DFT results

1. a-SiBCN (8 at.% H, Si28B24N54C8H10 supercell), reaction B-N + CH3OH → B-OCH3 + H-N of one molecule with one B-N bond, at one 1.44 Å bond picked as typical, with the attacked B bonded to 2 N and 1 C, and the leaving N to 2 B and 1 Si at angles of 117° and 121° to the bond, before the molecule comes: r²SCAN+rVV10 (remark: the glass is a bond-switching model) Bader charge of the attacked B 2.18 e, Bader charge of the leaving N -2.28 e